Computed values

Compound; Space group; Theory; Shortfall of the RPA's cohesive energy [eV per atom]
arsenic pentasulfide; Fdd2; derived from diffusion Monte Carlo on cohesion (with LDA's fixed nodes) and from the RPA on formation and cohesion (on r²SCAN's orbitals); 0.16
Al3BC3; P63/mmc; derived from diffusion Monte Carlo on cohesion (with LDA's fixed nodes) and from the RPA on formation and cohesion (on r²SCAN's orbitals); 0.36
BaSi6N8; Imm2; derived from diffusion Monte Carlo on cohesion (with LDA's fixed nodes) and from the RPA on formation and cohesion (on r²SCAN's orbitals); 0.24
cristobalite-type boron phosphate; -; derived from diffusion Monte Carlo on cohesion (with LDA's fixed nodes) and from the RPA on formation and cohesion (on r²SCAN's orbitals); 0.36
B3O3N; Cm; derived from diffusion Monte Carlo on cohesion (with LDA's fixed nodes) and from the RPA on formation and cohesion (on r²SCAN's orbitals); 0.40
magnesium orthotellurate; R3; derived from diffusion Monte Carlo on cohesion (with LDA's fixed nodes) and from the RPA on formation and cohesion (on r²SCAN's orbitals); 0.08
antifluorite sodium oxide; -; derived from diffusion Monte Carlo on cohesion (with LDA's fixed nodes) and from the RPA on formation and cohesion (on r²SCAN's orbitals); 0.12
BAsO3; R3; derived from diffusion Monte Carlo on cohesion (with LDA's fixed nodes) and from the RPA on formation and cohesion (on r²SCAN's orbitals); 0.25